Simulation summary

formula & space group & system & method & result \\
\hline
HfZr3N & Pm-3m & - & BEEF-vdW & minimum optical phonon frequency ω_min at the Γ point (imaginary modes negative) 136.8 cm⁻¹ \\
antiperovskite Mn4N & Pm-3m & +1.5% uniaxial strain along [001], other dimensions held & DFT-HSE06 & minimum optical phonon frequency ω_min at the Γ point (imaginary modes negative) 186.0 cm⁻¹ \\
pyrochlore Lu2V2O7 & - & at 3 GPa & DFT-r2SCAN & minimum optical phonon frequency ω_min at the Γ point (imaginary modes negative) -50.45 cm⁻¹ \\
Ga3AlN3Sb & Cm & -1.2% biaxial strain in the (001) plane & DFT-r2SCAN & minimum optical phonon frequency ω_min at the Γ point (imaginary modes negative) 116.6 cm⁻¹ \\
SnTaAsO6 & P312 & - & DFT-PBEsol & minimum optical phonon frequency ω_min at the Γ point (imaginary modes negative) -109.0 cm⁻¹ \\
YInO2S & P4mm & - & DFT-PBEsol & minimum optical phonon frequency ω_min at the Γ point (imaginary modes negative) 124.3 cm⁻¹; mean clamped-ion dielectric constant 5.123; polarization-averaged long-wavelength refractive index 2.263 \\
Li2MgHgF6 & R3 & - & PET-MAD-S 1.6 (machine-learned potential) & minimum optical phonon frequency ω_min at the Γ point (imaginary modes negative) 94.27 cm⁻¹ \\
Co4HfNbSi4 & Cmmm & +0.8% uniaxial strain along [100] & DFT-HSE06 & minimum optical phonon frequency ω_min at the Γ point (imaginary modes negative) 123.0 cm⁻¹ \\
YScPd2Ga2 & P-3m1 & - & DFT-PBEsol & minimum optical phonon frequency ω_min at the Γ point (imaginary modes negative) 91.42 cm⁻¹ \\
HfTi3C4 & Cmmm & - & DFT-PBEsol & minimum optical phonon frequency ω_min at the Γ point (imaginary modes negative) 199.0 cm⁻¹; λ_e-ph 0.212; conduction-electron mean free path at 300 K 19.61 nm \\
AgAlSnS4 & I-4 & - & DFT-PBEsol & minimum optical phonon frequency ω_min at the Γ point (imaginary modes negative) 58.06 cm⁻¹; mean clamped-ion dielectric constant 6.829; average lattice thermal conductivity at 300 K 2.763 W/(m K); κ_ph(300 K) perpendicular to the c axis 2.711 W/(m K); c-axis lattice thermal conductivity at 300 K 2.867 W/(m K); orientation-averaged phonon thermal conductivity at 300 K for isotopically pure material 2.786 W/(m K) \\
Nb5Pt & Cmmm & - & DFT-HSE06 & minimum optical phonon frequency ω_min at the Γ point (imaginary modes negative) 91.84 cm⁻¹ \\
Sn2OFBr & Cmme & +1.8% shear strain between [010] and [001] & DFT-r2SCAN & minimum optical phonon frequency ω_min at the Γ point (imaginary modes negative) 47.09 cm⁻¹; mean clamped-ion dielectric constant 5.512; polarization-averaged long-wavelength refractive index 2.348 \\
MnP-type nickel monosilicide & Pnma & -1% biaxial strain in the (100) plane & DFT-r2SCAN & minimum optical phonon frequency ω_min at the Γ point (imaginary modes negative) 166.8 cm⁻¹ \\
Ca2Au2AsBi & P3m1 & - & DFT-PBEsol & minimum optical phonon frequency ω_min at the Γ point (imaginary modes negative) 53.36 cm⁻¹ \\
MgLa2HfO6 & R-3 & - & DFT-PBEsol & minimum optical phonon frequency ω_min at the Γ point (imaginary modes negative) -60.40 cm⁻¹; mean clamped-ion dielectric constant 4.750; polarization-averaged long-wavelength refractive index 2.180; birefringence (n_e − n_o) -0.102 \\